First-principles data

1. benzotriazole adsorbed on bare W(110), adsorbed as the whole molecule, 0.88 per square nanometre: vdW-DF2 shortest bond from adsorbate N to surface W 2.23 Å